First-principles data

Si(100)-(2×1):Cl with one Cl per dimer atom, etch step Cl2(g) → Cl (held as an anion, near the surface but with no covalent bond to it) + Cl (on the site's own Si and its neighbour Si), with the surface's Si-Si parted (the first reaction of Cl2 near the Si-Ge back bond of (*Ge)(*Si)(*SiCl)SiCl; Ge in place of one of the site's Si neighbours), simulation box with 1.18 nm² in-plane area; r²SCAN+rVV10 (remark: its k-points omit Γ, so the gap may be too wide); highest occupied level of the slab relative to the vacuum level before reaction: -6.18 eV; LUMO level of the slab before the etch step (E_vac = 0): -4.68 eV
clean AlN(10-10) surface, reaction PH3(g) → PH2* + H* (dissociative adsorption; PH2 goes to the Al atom and H to the N atom) at two bonded surface atoms (bare Al and bare N), simulation box cross-sectional area: 1.23 nm2; r²SCAN+rVV10 (remark: its k-points omit Γ, so the gap may be too wide); highest occupied level of the slab relative to the vacuum level before the reaction: -5.83 eV; vacuum-aligned lowest empty level of the slab before the surface reaction: -2.42 eV
β-Si3N4(0001) surface with 6.0 NH2/nm² and 6.0 NH/nm², reaction N-Ta(NH2)(NMe2)3* + NH3 → N-Ta(NH2)2(NMe2)2* + HNMe2 (co-reactant's ligand exchange; following N-H* + Ta(NMe2)5 → N-Ta(NMe2)4* + HNMe2 and then N-Ta(NMe2)4* + NH3 → N-Ta(NH2)(NMe2)3* + HNMe2; the grafted Ta is bonded to one NH of the surface), simulation box cross-sectional area: 1.50 nm2; r²SCAN+rVV10; position of the slab's highest filled level on the vacuum scale following the reaction and release of any volatile product: -4.47 eV; lowest unoccupied orbital energy of the slab on the vacuum scale after the step, once any gaseous product has left: -1.02 eV; μ_after − μ_before for the surface in this step (per cell, outward component, without any gaseous product): -0.12 e Å
(0001) surface of α-Al2O3, hydroxylated with 15.3 bridging OH per nm², reaction O-H* + GeMe4 → O-GeMe3* + CH4 (first ligand exchange), simulation box cross-sectional area: 1.37 nm2; r²SCAN+rVV10; highest occupied level of the slab relative to the vacuum level before the reaction: -5.57 eV; vacuum-aligned lowest empty level of the slab before the surface reaction: -0.60 eV; change in outward dipole moment per cell from the initial surface to the transition state: -0.41 e Å
slab of Ge(110) whose top-layer atoms are each capped with one H, etch step (*Ge)(*GeH)2Ge(OH) + H2O(g) → (*GeH)2Ge(OH)2 + *GeH (H2O breaking the Ge-Ge back bond), simulation box with 1.36 nm² in-plane area; r²SCAN+rVV10 (remark: its k-points omit Γ, so the gap may be too wide); highest occupied level of the slab relative to the vacuum level before reaction: -5.12 eV; LUMO level of the slab before the etch step (E_vac = 0): -3.00 eV
SiO2(101) (α-cristobalite, 4.9 single silanols/nm²), reaction Ga-O-H* + Sn(NMe2)4 → Ga-O-Sn(NMe2)3* + HNMe2 (next cycle's ligand exchange; following O-H* + GaMe3 → O-GaMe2* + CH4 and then O-GaMe2* + H2O → O-GaMe(OH)* + CH4 and then O-GaMe(OH)* + H2O → O-Ga(OH)2* + CH4; the grafted Ga is bonded to one O and one OH of the surface), simulation box cross-sectional area: 1.63 nm2; r²SCAN+rVV10 (remark: the starting surface has a lower form); position of the slab's highest filled level on the vacuum scale following the reaction and release of any volatile product: -5.42 eV; lowest unoccupied orbital energy of the slab on the vacuum scale after the step, once any gaseous product has left: -2.16 eV; μ_after − μ_before for the surface in this step (per cell, outward component, without any gaseous product): 0.85 e Å
bare C-type (bixbyite) Y2O3(111), etch step CH3Cl(g) → CH3 (on 1 O) + Cl (on 3 Y) (CH3Cl breaking its C-Cl bond), simulation box with 1.94 nm² in-plane area; r²SCAN+rVV10; highest occupied level of the slab relative to the vacuum level before reaction: -5.72 eV; LUMO level of the slab before the etch step (E_vac = 0): -2.22 eV; change in outward dipole moment per cell from the initial surface to the transition state: 0.27 e Å
clean GaAs(110), etch step CHF3(g) → CHF2 (on 1 As) + F (on 1 Ga) (CHF3 breaking its C-F bond), simulation box with 1.35 nm² in-plane area; r²SCAN+rVV10 (remark: its k-points omit Γ, so the gap may be too wide); highest occupied level of the slab relative to the vacuum level before reaction: -5.54 eV; LUMO level of the slab before the etch step (E_vac = 0): -3.86 eV